Q: What does PBEsol+DMFT give for a slab cut parallel to the (010) plane of MnCa2O4 (roughly 14 angstroms thick, using the ordered phase's crystallographic axes)?
A: The highest long-lived on-site d-electron moment in the paramagnetic (PM) phase is 3.012 μB and the max. d-shell μ_inst is 3.206 μB.

Q: What does GGA-PBEsol give for ZnCu2Sr2(1 0 0) surface [Immm, #71] (film thickness 4.2 Å) (remark: doubtful)?
A: The near-Fermi-level density of states (DOS, window half-width ≈ 0.2 eV) is 0.537 states/eV per atom.

Q: What does AM05 give for a neutral native Mg interstitial in ZnCuPtY3Mg3 [P3, #143] (27-site supercell)?
A: The near-Fermi-level density of states (DOS, window half-width ≈ 0.4 eV) is 0.684 states/eV per atom.

Task: estimate the GGA-PBEsol result for Pd2YSi(10-10) surface [P63/mmc, #194] (film thickness 14.7 Å).
Answer: surface energy per unit area 1.83 J m-2

Q: What does HSE06 hybrid DFT give for a neutral vacancy on the Cd sublattice in ordered Cd0.4Hg0.6Te [Cm, #8] (30-site supercell, all Δμ = 0 relative to the elemental phases) (remark: doubtful: it includes the strain energy of another functional's geometry)?
A: The formation energy E_f is 3.03 eV.

Q: What does HISS give for Sb2S3 [P21/c, #14]?
A: The theoretical band gap is 2.77 eV.
When Sb2S3 (stibnite, Pnma) is measured, the band gap is 1.72 eV.

Task: estimate the r²SCAN+SOC result for a neutral Se-on-I antisite (site 1 of 2) in PdBa4SeI2 [P2/m, #10] (32-site supercell).
Answer: near-Fermi-level density of states (DOS, window half-width ≈ 0.4 eV) 0.640 states/eV per atom

Task: estimate the GGA-PBEsol result for a neutral vacancy on the P sublattice (site 1 of 2) in Sc4P3Te [P63/mmc, #194] (48-site supercell, all Δμ = 0 relative to the elemental phases).
Answer: formation energy E_f 3.35 eV